{"compound": "Ni3MgB2", "space_group": "P6_422, hexagonal", "system": "dilute O-on-B substitution", "method": "r2SCAN", "remark": "with a chemical potential of -0.82 eV for the replaced atom", "solution enthalpy referenced to the pure solute element [eV]": -0.25}
{"compound": "Mn2Ge", "space_group": "P6_3/mmc, hexagonal", "system": "dilute Zn impurity", "method": "r2SCAN", "remark": "it replaces Ge; with a chemical potential of -0.36 eV for the replaced atom", "solution enthalpy referenced to the pure solute element [eV]": -0.25}
{"compound": "orthorhombic nickel germanide", "system": "dilute As impurity", "method": "r2SCAN", "remark": "it replaces Ge; with a chemical potential of -0.23 eV for the replaced atom", "solution enthalpy referenced to the pure solute element [eV]": -0.18}
{"compound": "AuThSi", "space_group": "P-6m2, hexagonal", "system": "dilute B-on-Si substitution", "method": "r2SCAN", "remark": "with a chemical potential of -1.19 eV for the replaced atom", "solution enthalpy referenced to the pure solute element [eV]": 0.55}
{"compound": "C49 zirconium disilicide", "system": "dilute Bi impurity", "method": "r2SCAN", "remark": "it replaces Si; with a chemical potential of -0.01 eV for the replaced atom", "solution enthalpy referenced to the pure solute element [eV]": 1.79}
{"compound": "Hf3Si2", "space_group": "P4/mbm, tetragonal", "system": "dilute Cr impurity", "method": "r2SCAN", "remark": "it replaces Hf; with a chemical potential of -0.79 eV for the replaced atom", "solution enthalpy referenced to the pure solute element [eV]": 0.60}
{"compound": "AuMnSb", "space_group": "F-43m, cubic", "system": "dilute Rh impurity", "method": "r2SCAN", "remark": "it replaces Au; with a chemical potential of -0.23 eV for the replaced atom", "solution enthalpy referenced to the pure solute element [eV]": -1.56}
{"compound": "Ni2Si", "space_group": "Pnma", "system": "dilute Pt solute", "method": "r2SCAN", "remark": "it replaces Ni; with a chemical potential of -0.64 eV for the replaced atom", "solution enthalpy referenced to the pure solute element [eV]": -0.56}
{"compound": "face-centered cubic palladium", "system": "dilute Fe impurity", "method": "r2SCAN", "remark": "it replaces Pd", "solution enthalpy referenced to the pure solute element [eV]": -0.91, "enthalpy of dissolution per solute atom at saturation [eV]": 0.03, "solute misfit volume [Å³ per solute atom]": -2.4, "solute magnetic moment [μ_B]": 3.6}
{"compound": "VNiP", "space_group": "Pnma", "system": "dilute Cr solute", "method": "r2SCAN", "remark": "it replaces V; with a chemical potential of -1.41 eV for the replaced atom", "solution enthalpy referenced to the pure solute element [eV]": -0.69}
{"compound": "Hf6CO", "space_group": "P-31c", "system": "dilute Cu solute", "method": "r2SCAN", "remark": "it replaces O; with a chemical potential of -5.67 eV for the replaced atom", "solution enthalpy referenced to the pure solute element [eV]": 2.00}
{"compound": "gray antimony (Sb)", "system": "dilute Ag impurity", "method": "r2SCAN+rVV10", "remark": "it replaces Sb", "solution enthalpy referenced to the pure solute element [eV]": 0.84, "enthalpy of dissolution per solute atom at saturation [eV]": 0.84, "solute misfit volume [Å³ per solute atom]": -16.6}
{"compound": "hexagonal Sb2Te", "space_group": "P-3m1, trigonal", "system": "dilute Ga impurity", "method": "r2SCAN+rVV10", "remark": "it replaces Sb; with a chemical potential of 0.0 eV for the replaced atom", "solution enthalpy referenced to the pure solute element [eV]": -0.28}
{"compound": "Ti3GaN2", "space_group": "P6_3/mmc, hexagonal", "system": "dilute Cu impurity", "method": "r2SCAN", "remark": "it replaces Ga; with a chemical potential of -0.75 eV for the replaced atom", "solution enthalpy referenced to the pure solute element [eV]": 0.52}
{"compound": "bcc chromium", "system": "dilute Ru impurity", "method": "r2SCAN", "remark": "it replaces Cr", "solution enthalpy referenced to the pure solute element [eV]": 0.32, "enthalpy of dissolution per solute atom at saturation [eV]": 0.32, "solute misfit volume [Å³ per solute atom]": -0.7, "solute magnetic moment [μ_B]": 0.2}
{"compound": "V5SiC2", "space_group": "I4/mcm, tetragonal", "system": "dilute Co impurity", "method": "r2SCAN", "remark": "it replaces Si; with a chemical potential of -1.33 eV for the replaced atom", "solution enthalpy referenced to the pure solute element [eV]": 0.89}
{"compound": "MoHfN2", "space_group": "Pnma, orthorhombic", "system": "dilute Si impurity", "method": "r2SCAN", "remark": "it replaces Mo; with a chemical potential of 0.0 eV for the replaced atom", "solution enthalpy referenced to the pure solute element [eV]": 1.55}
{"compound": "RuZrBa2O6", "space_group": "Fm-3m, cubic", "system": "dilute Al impurity", "method": "r2SCAN", "remark": "it replaces Ru; with a chemical potential of -1.92 eV for the replaced atom", "solution enthalpy referenced to the pure solute element [eV]": -6.97}
{"compound": "L10 PtNi", "system": "dilute Mg impurity", "method": "r2SCAN", "remark": "it replaces Ni; with a chemical potential of -0.16 eV for the replaced atom", "solution enthalpy referenced to the pure solute element [eV]": -1.60}
{"compound": "Al8Mn4Ho", "space_group": "I4/mmm, tetragonal", "system": "dilute Te impurity", "method": "r2SCAN", "remark": "it replaces Al; with a chemical potential of -0.23 eV for the replaced atom", "solution enthalpy referenced to the pure solute element [eV]": 1.07}
{"compound": "Cr2N (dichromium nitride)", "space_group": "P-31m, trigonal", "system": "dilute Sb impurity", "method": "r2SCAN", "remark": "it replaces Cr; with a chemical potential of 0.0 eV for the replaced atom", "solution enthalpy referenced to the pure solute element [eV]": 4.01}
{"compound": "Bi2Ti", "space_group": "Fddd, orthorhombic", "system": "dilute Al impurity", "method": "r2SCAN", "remark": "it replaces Bi; with a chemical potential of 0.0 eV for the replaced atom", "solution enthalpy referenced to the pure solute element [eV]": 0.20}
{"compound": "Cr3Ge", "space_group": "Pm-3n", "system": "dilute As solute", "method": "r2SCAN", "remark": "it replaces Ge; with a chemical potential of -0.03 eV for the replaced atom", "solution enthalpy referenced to the pure solute element [eV]": 0.12}
{"compound": "Ti4ON3", "space_group": "Pm-3m, cubic", "system": "dilute Hf-on-Ti substitution", "method": "r2SCAN", "remark": "with a chemical potential of -1.0 eV for the replaced atom", "solution enthalpy referenced to the pure solute element [eV]": -0.69}